TiGa2Al3 (P-4m2) was studied in GGA-PBEsol, where its average DOS within approximately ±0.2 eV of the Fermi level equals 0.408 states/eV per atom.
W8Hg (#139) was studied in GGA-PBEsol, where its average DOS within approximately ±0.2 eV of the Fermi level equals 0.742 states/eV per atom.
Fe2Ga (I4/mcm) was studied in WC, where its average DOS within approximately ±0.2 eV of the Fermi level equals 0.677 states/eV per atom, its electron spin polarization in an energy window around EF equals -49.61 % and its largest atomic spin magnetic moment equals 2.365 μB.
Ti4RhAu (#123) was studied in WC, where its average DOS within approximately ±0.2 eV of the Fermi level equals 0.571 states/eV per atom.
WFeCoSi (#216) (cell parameters taken from NbFeCoSi) was studied in r²SCAN, where its average DOS within approximately ±0.2 eV of the Fermi level equals 0.455 states/eV per atom, its average Fermi velocity equals 4.184 10⁵ m/s, its electron spin polarization in an energy window around EF equals 79.56 % and its largest atomic spin magnetic moment equals 1.535 μB.
Mo (R-3m) was studied in HISS, where its average DOS within approximately ±0.2 eV of the Fermi level equals 0.824 states/eV per atom and its average Fermi velocity equals 6.064 10⁵ m/s.
Within BEEF-vdW, TiMo2SiC4 (#156) is found to have an average DOS within approximately ±0.2 eV of the Fermi level of 0.250 states/eV per atom.
Within HSEsol, WPdPt (Cmcm) is found to have an average DOS within approximately ±0.2 eV of the Fermi level of 0.469 states/eV per atom.
Within SOGGA, ZrSnSe4 (#10) is found to have an average DOS within approximately ±0.2 eV of the Fermi level of 0.266 states/eV per atom.
Within optB88-vdW, Y2AsTe (R-3m) (on the lattice of Y2PTe) is found to have an average DOS within approximately ±0.2 eV of the Fermi level of 0.372 states/eV per atom and an average Fermi velocity of 6.213 10⁵ m/s.
Cu3SeF2 (#71) was studied in DFT-LDA, where its average DOS within approximately ±0.2 eV of the Fermi level equals 0.286 states/eV per atom.
Within HSEsol, Hf3NbCN2 (#107) is found to have an average DOS within approximately ±0.2 eV of the Fermi level of 0.287 states/eV per atom.
Within optB88-vdW, Mn4TlAl (#65) is found to have an average DOS within approximately ±0.2 eV of the Fermi level of 0.994 states/eV per atom.
Within r²SCAN, HfNbC (R3m) is found to have an average DOS within approximately ±0.2 eV of the Fermi level of 0.621 states/eV per atom, an average Fermi velocity of 4.095 10⁵ m/s, a ħω_p (directional average) of 4.618 eV, a Drude plasma frequency for light polarized in the basal plane of 4.291 eV, a c-axis unscreened plasma energy of 5.210 eV and a product of resistivity and electron mean free path, averaged over directions of 10.73 10⁻¹⁶ Ω m².
Within HSE, SrMgIn4Pd2 (#71) is found to have an average DOS within approximately ±0.2 eV of the Fermi level of 0.334 states/eV per atom.
Within HISS+SOC, Hf4Al2CF (#164) (cell parameters taken from Hf4Al2CN) is found to have an average DOS within approximately ±0.2 eV of the Fermi level of 0.239 states/eV per atom.
La3CuGe3 (#44) (biaxially strained by -3% in the (001) plane) was studied in r²SCAN+SOC, where its average DOS within approximately ±0.2 eV of the Fermi level equals 0.732 states/eV per atom.
Within optB88-vdW, TiNbP2 (P-3m1) (on the lattice of TiWP2) is found to have an average DOS within approximately ±0.2 eV of the Fermi level of 0.722 states/eV per atom and an average Fermi velocity of 3.010 10⁵ m/s.
Within MS-B86bl, Ca2RhPt3 (#166) ([1-100]–[0001] shear strain: +4.5%) is found to have an average DOS within approximately ±0.2 eV of the Fermi level of 0.422 states/eV per atom, a strain-induced change in total energy of 8.082 meV per atom and a tangential stress of 3.125 GPa.
NbMo3C2N2 (#164) was studied in r²SCAN, where its average DOS within approximately ±0.2 eV of the Fermi level equals 0.267 states/eV per atom.
Within r²SCAN, stannite copper manganese tin selenide (#121) (biaxially strained by -1% in the (001) plane) is found to have an average DOS within approximately ±0.2 eV of the Fermi level of 0.045 states/eV per atom, an electron spin polarization in an energy window around EF of 59.20 %, a largest atomic spin magnetic moment of 4.387 μB, a strain-induced change in total energy of 0.994 meV per atom and an average in-plane stress (tensile positive) of -0.676 GPa.
Within GGA-PBEsol, InSnSb (#156) (uniaxial strain ε = -1.5% along [0001]) is found to have an average DOS within approximately ±0.2 eV of the Fermi level of 0.410 states/eV per atom.
Within vdW-DF3-opt2, AlYGaSn (#47) (remark: doubtful) is found to have an average DOS within approximately ±0.2 eV of the Fermi level of 0.323 states/eV per atom.
Within MVS, AgSbSe3 (#63) is found to have an average DOS within approximately ±0.2 eV of the Fermi level of 0.098 states/eV per atom.